Computed values

At the VASP (PBEsol) level, Mg-doped GaN (10^16.4 cm⁻³) grown at 1400 °C with an anion share of 1 shows an acceptor level measured from the valence-band edge of 0.218 eV.